Computed values

Within LDA, S substituting for Br (3-fold site) in Li2CaBr4 in C2/m (1 in 20) is found to have a total magnetic moment per cell of 1 μ_B and a largest local spin magnetic moment μ_spin of 0.820 μ_B.

Within r²SCAN, the (11-20) surface of InAl4As4Sb in R3m (4.1 Å film) is found to have a γ_surf of 0.6 J/m^2.

Within OFR2, AgInSe2 in R3m is found to have a density of states within about 0.2 eV of the Fermi energy of 0.180 states/eV per atom and a Fermi-surface average of vF of 2.728 10⁵ m/s.

Within HSE06, a (010)-oriented La2NiSb surface in Pnma (6.7 Å thick layer) (remark: doubtful: it includes the strain energy of another functional's geometry) is found to have a γ_surf of 1.0 J/m^2.

Within PET-OMat-S (machine-learned potential), Zr5Pt in Cmmm is found to have an elastic-constant Debye temperature TD of 185.5 K.

Within r²SCAN, a (010)-oriented La2PtCuGe4 surface in Amm2 (10.9 Å thick layer) is found to have an avg. NN distance rNN of 2.617 Å, a film thickness measured between the outermost atomic centers of 9.222 Å and a separation of the closest pair of atoms of 2.359 Å.

Within PBEsol, a (001)-oriented ordered Cs0.5Li0.5I surface in Immm (8.6 Å thick layer) is found to have a γ_surf of 0.2 J/m^2.

Within vdW-DF2, As incorporated on the O sublattice in 3R-AgAlO2 (on 1 of 14 sublattice sites) is found to have a total magnetic moment per cell of 0.999 μ_B and a largest local spin magnetic moment μ_spin of 0.331 μ_B.

A neutral Sr self-interstitial in Sr3Ru4Sn4 in I-42m (33-atom supercell, referenced to the pure elements) was studied in PBEsol, where its E_form equals 2.3 eV.

ordered Ca4Mg0.5Zn2.5 in Amm2 was studied in r²SCAN, where its density of states within about 0.4 eV of the Fermi energy equals 0.620 states/eV per atom and its E_mix (ref. Ca4Mg3 and Ca4Zn3, both I4/mmm) equals -2.605 meV atom⁻¹.

Within WC, a (110)-oriented CoAgCu4 surface in P4mm (3.7 Å thick layer) is found to have a net magnetic moment μ of 0.3 μB/atom.

Within r2SCAN+rVV10, Sb substituting for Sn in SnPtO4 in P2/m (1 in 4) is found to have a substitutional energy of 1.4 eV.